DFT results

cubic Y2O3 (space group Ia-3), Ge on Y's site next to interstitial H, charge -1, spin 1/2, on the Y site with 6 O at a mean 2.28 Å, about C1 symmetry, nucleus: Y with 6 O at 2.13 to 2.37 Å, 3.42 Å from the atom with the most spin; HSE06 (remark: this charge is never the stable one; the isotropic part lacks core polarization); principal ⁸⁹Y hyperfine value (smallest in size): -2.77 MHz; principal ⁸⁹Y hyperfine value (middle in size): -3.03 MHz; principal ⁸⁹Y hyperfine value (largest in size): -6.24 MHz
ferroelectric orthorhombic HfO<sub>2</sub>, Y<sub>Hf</sub>-V<sub>O</sub>, charge 0, spin 1/2, on the O site with 3 Hf at a mean 2.10 Å, about C1 symmetry, nucleus: Y with 7 O at 2.21 to 3.01 Å, part of the defect, 3.79 Å from the atom with the most spin; HSE06 (remark: hardly checked against measurements for such a metal; the electron may be partly the host's own; the isotropic part lacks core polarization); principal ⁸⁹Y hyperfine value (smallest in size): -68.4 MHz; principal ⁸⁹Y hyperfine value (middle in size): -68.9 MHz; principal ⁸⁹Y hyperfine value (largest in size): -87.8 MHz